HSE06-D3(BJ)//r²SCAN+rVV10 run on amorphous SiO2 with 4.1 OH/nm², MoO2Br2 adsorbed on a full inhibitor layer of (dimethylamino)trimethylsilane (bound by SiMe3(NMe2) + H* → SiC3H9* + C2H7N; 2.8 per nm²), 1.45 nm² surface unit cell (remark: not checked against measurements; one patch of a glass that a learned potential made; the slab has a lower form) finished: molecular adsorption energy (negative if bound) = -0.64 eV
rev-vdW-DF2//r²SCAN+rVV10 run on clean W(110) surface, HfI4 adsorbed on a full inhibitor layer of trimethoxy(propyl)silane (bound by Si(nPr)(OMe)3 → SiC5H13O2* + CH2O* + ½ H2; 2.0 per nm²), 1.48 nm² surface unit cell (remark: not checked against measurements) finished: molecular adsorption energy (negative if bound) = -0.66 eV
r²SCAN+rVV10 run on bare Ru(0001), tris(dimethylamino)silane adsorbed, 1.01 nm² cell finished: molecular adsorption energy (negative if bound) = -2.13 eV
rev-vdW-DF2//r²SCAN+rVV10 run on β-Si3N4(0001) with surface group densities of 6.0 nm⁻² (OH) and 6.0 nm⁻² (NH), HfCl4 adsorbed on a full inhibitor layer of (dimethylamino)trimethylsilane (bound by SiMe3(NMe2) + H* → SiC3H9* + C2H7N; 2.0 per nm²), 1.50 nm² surface unit cell (remark: not checked against measurements; the slab has a lower form) finished: molecular adsorption energy (negative if bound) = -0.25 eV
optB88-vdW//r²SCAN+rVV10 run on amorphous Al2O3 with 7.2 OH per nm², WCl5 adsorbed on a full inhibitor layer of (dimethylamino)trimethylsilane (bound by SiMe3(NMe2) + H* → SiC3H9* + C2H7N; 2.7 per nm²), 1.11 nm² cell (remark: not checked against measurements; one patch of a glass that a learned potential made; the slab has a lower form) finished: molecular adsorption energy (negative if bound) = -0.88 eV